formula; space group; case; method; remark; result
monoclinic ordered Sn0.4Ge0.6S0.2Te0.7Se0.1; Pm, #6; -; HSE06; doubtful: it includes the strain energy of another functional's geometry; energy of mixing from Sn2Ge3SSe4 and Sn2Ge3STe4 in the R3m structure 6.945 meV/atom
thortveitite-type scandium digermanate; C2/m, #12; Ge-site Ga (Ga(Ge)), 1 in 6; PBEsol; -; "lattice constant a 6.419 Å; lattice constant b 8.809 Å; lattice constant c 4.973 Å; mean distance from the doped site to its 4 nearest neighbours 1.832 Å; change in volume per atom 0.491 %"
rhombohedral BiInCs2I6; R-3, #148; (10-10)-oriented surface, 7.7 Å film; PBEsol; -; ionization potential 5.41 eV
Sr3Bi2O; Cmcm; (110) surface, 3.8 Å film; HSE06; doubtful: it includes the strain energy of another functional's geometry; surface energy 0.57 J/m2
monoclinic Hg6CdSeTeS5; Cm, #8; -; PBEsol; -; bulk modulus 55 GPa
tetragonal Co4ScSb2; P42/mnm, #136; (100)-oriented surface, 3.6 Å film; PBEsol; -; calculated band gap 0.00 eV
tetragonal Bi2Mn2Ba; I4/mmm, #139; (100)-oriented surface, 4.5 Å film; PBEsol; "not the ground state; doubtful"; work function 3.82 eV
V4W3Mn; P4/mmm; (110) surface, 4.2 Å film; LDA; -; density of states within about 0.2 eV of the Fermi level 1.485 states/eV per atom
half-Heusler CoVGe; -; neutral Ge-on-vanadium antisite (Ge(V)), 24-atom cell; r²SCAN+rVV10; -; "net spin moment of the cell 1 μB; largest spin moment on one atom 0.140 μB"
rhombohedral Pt3CuRuTa; R3m, #160; -; PBEsol; -; volume 15.0 Å³/atom
WPt3Cu2; P4/mmm; (110) surface, 3.9 Å film; PBEsol; -; surface energy 2.42 J/m2
hexagonal SnYMg14; P-6m2, #187; neutral vacancy on the Mg sublattice (V(Mg)) (next to 12 Mg), 32-atom cell; r2SCAN; -; density of states within about 0.4 eV of the Fermi level 0.506 states/eV per atom
Ti6CN2O3; P-1; neutral N vacancy, 36-atom cell, from the pure elements; PBEsol; doubtful: it relaxed to a cell whose proportions differ from the given one's by over 8%; formation energy 3.96 eV
trigonal AuPt2Ba6; P-31m, #162; neutral vacancy on the Pt sublattice (V(Pt)), 27-atom cell; HSE06; -; density of states within about 0.4 eV of the Fermi level 0.642 states/eV per atom
CoFe3Ta2; -; (10-10)-oriented slab, about 12 Å thick (on the ordered crystal's own axes), with Ru for the outermost Fe; PBEsol; -; "density of states within about 0.2 eV of the Fermi level 1.230 states/eV per atom; spin polarisation near the Fermi level -5.50 %; largest spin moment on one atom 1.658 μB"
TaPt5; -; (110) film, about 14 Å thick ({311} on the underlying cubic axes), with Pd for the outermost Pt; PBEsol; -; work function 4.94 eV